Computed values

Calculations on BaSc2Sn3 in I4/mmm, No. 139 with DFT-r2SCAN yield a density of 5.29 g/cm³, an energy above competing phases of 232 meV/atom, a cohesive energy of 3.83 eV/atom and a states at Fermi level of 0.64 per eV per atom.

Calculations on Cu5InTe4 in P-42m, No. 111 with r²SCAN+rVV10 yield a density of 6.67 g/cm³, an energy above competing phases of 175 meV/atom, a cohesive energy of 3.33 eV/atom and a states at Fermi level of 0.15 per eV per atom.

Calculations on TiPtSb in F-43m with r²SCAN+rVV10 yield a density of 10.09 g/cm³, a cohesive energy of 5.33 eV/atom and a states at Fermi level of 0.94 per eV per atom.

Calculations on rhombohedral Bi2Te3 with r²SCAN+rVV10 yield a density of 7.59 g/cm³, an energy above competing phases of -64 meV/atom and a cohesive energy of 2.79 eV/atom. As measured, it has a density of 7.5 g/cm³ (solid at its melting point) and a cohesive energy of 2.34 eV per atom (heats of formation).

With DFT-r2SCAN, we obtain for Co3Cu5 in P4/nmm, No. 129 a density of 9.15 g/cm³, an energy above competing phases of 24 meV/atom, a cohesive energy of 4.18 eV/atom and a states at Fermi level of 0.45 per eV per atom.

With DFT-r2SCAN, we obtain for W2N3 in P63/mmc a density of 12.17 g/cm³, a cohesive energy of 6.25 eV/atom and a states at Fermi level of 0.347 per eV per atom.

With DFT-r2SCAN, we obtain for NiCoSe4 in P2/m a density of 6.65 g/cm³, an energy above competing phases of 16 meV/atom and a states at Fermi level of 0.23 per eV per atom.

With r²SCAN+rVV10, we obtain for B2O3 in P1, No. 1 a density of 1.45 g/cm³, an energy above competing phases of 71 meV/atom and a cohesive energy of 6.74 eV/atom. Measurements on B2O3 (amorphous) find a density of 1.83 g/cm³ (vitreous, approximate). Measurements on B2O3 (phase not stated) find a cohesive energy of 748.81 kcal/mol (single crystal, 0 K).